We ran HSE06-D3(BJ)//r²SCAN+rVV10 on the etch step (*O)2SiF2 + HF(g) + NH3(g) → (*O)SiF3 + *OH + NH3(g) (HF breaking the Si-O back bond, with NH3 as the proton's relay; once the site has reacted with 1 HF) on α-cristobalite SiO2(101) with 4.9 NH2 per 100 Å² (computational cell spanning 1.63 nm² in the surface plane) (remark: the surface is metastable, as it has a lower form) and found that its computed initial thin-slab band gap including surface states is 6.05 eV, its vacuum-referenced highest occupied eigenvalue of the slab prior to the step is -6.88 eV and its vacuum-referenced lowest unoccupied eigenvalue of the slab prior to the step is -0.83 eV.
When a 3C-SiC crystal (F-43m) with 1.5×10²¹ manganese atoms per cubic centimeter incorporated on 3.12% of its silicon sites (periodically doped with neutral impurities, r2SCAN cell parameters from before doping, excluding SOC) is calculated with TASK on r²SCAN geometries (remark: not checked against measurements), the ΔE_VBM (doped minus undoped, host cores aligned) is -0.155 eV, the spectral weight PKm(k) of the valence band edge state is 80 %, the fraction of the valence band edge state on manganese is 3.2 % and the valence band edge spin splitting (minority minus majority) is 0.082 eV.
We ran hybrid DFT (HSE06) on Pt_{Al} in GaAl3P4 (P-43m, No. 215) (alloy with an ordered atomic arrangement) (remark: spin-orbit coupling matters here, and is left out; less sure for a partly filled d or f shell; a charge may not be stable) and found that its (+2/+1) double donor level above the valence band is 0.01 eV and its (+2/+1) double donor level below the conduction band is 2.30 eV.
We ran DFT (r2SCAN) on nitrogen substituting for oxygen near the interface of amorphous SiO2 on amorphous InGaZnO4 (6.3 Å deep in a-InGaZnO4, measured from interface 2) (remark: one site in one model; a metastable level in HSE06; the glass itself may hold the carrier; the same calculation in HSE06 missed its lab check) and found that its thermodynamic charge-state transition energy (+1/0) measured from the valence band top of amorphous InGaZnO4 is 1.28 eV and its thermodynamic charge-state transition energy (0/-1) measured from the valence band top of amorphous InGaZnO4 is 1.29 eV.
When the band of the O-H stretch of OH bonded to two Al (one mode per cell) at the reacting site after the step O-SiMe3* + Al2Me6 → O-Al2Me5* + SiMe4 (earlier: SiMe3(NMe2) binds at O-H and loses NMe2 as HNMe2) on hydroxyl-terminated α-Al2O3(0001) (15.3 μ-OH/nm²) (cell covering 1.4 square nanometres) is calculated with rev-vdW-DF2 (remark: not checked against measurements; the product may have lower forms), the out-of-plane IR intensity per cell is 5.1 km/mol.
We ran DD-PBE0 + transition-state theory with r²SCAN prefactors on interstitial H in amorphous In-Ga-Sn-Zn oxide (In:Ga:Sn:Zn = 2:1:1:2) (145-atom sample no. 1) (remark: a learned potential made the glass; the activation energy is too high, to judge by measurements on In-Ga-Zn oxides) and found that its log10 diffusion coefficient (cm²/s) of the defect with charge +1 at T = 100 °C is -19.5, its log10 diffusion coefficient (cm²/s) of the defect with charge +1 at T = 200 °C is -15.6, its log10 diffusion coefficient (cm²/s) of the defect with charge +1 at T = 300 °C is -13.1 and its log10 diffusion coefficient (cm²/s) of the defect with charge +1 at T = 400 °C is -11.3.
We ran DFT (r2SCAN) on a Ga atom (with a share of the trapped electrons; neighbours O at 1.89, 1.90 and 1.97 Å; nearest metal Zn at 2.47 Å; 3.17 Å from the defect) at interstitial H (charge -1; as a hydroxyl; nearest metals Zn at 2.5 Å, Ga at 2.5 Å, Zn at 2.6 Å, Zn at 2.7 Å and Zn at 3.0 Å) in amorphous Ga-Zn oxide (Ga:Zn = 1:2) (remark: not checked against measurements; a learned potential made the glass; metals trap two of the electrons, and in HSE06 such forms are almost never as stable as charge +1; includes a lasting rearrangement of the glass; without the cell's charged background, about 0.2 eV higher per unit of positive charge; with the core hole its sign may differ) and found that its initial-state chemical shift of the Ga 1s binding energy from its mean in the defect-free film is -0.23 eV and its change in the atom's initial-state Ga 1s binding energy on introducing the defect is -0.22 eV.
We ran DFT (r2SCAN) on an O atom (bonded to 3 Ga at 1.82 to 1.93 Å) (the lower in coupling of 2 such) in amorphous gallium-zinc oxide (5:1 Ga:Zn) (defect-free, melt-quenched sample 3) (remark: such values missed their lab check; a learned potential made the glass; the sign means little, as η is near 1) and found that its ¹⁷O quadrupole coupling constant (C_Q) is 4.47 MHz and its η (EFG) is 0.96.